Computed values

When La₂Rh₄PdBi₃ in P4̄m2 is calculated with N12, the formation energy is -0.6 eV per atom.

When ordered Ge₀.₅Si₀.₅O₂ in P4̄2₁m (-0.8% (001) biaxial strain) is calculated with r²SCAN, the mean electron effective mass is 0.38 electron masses.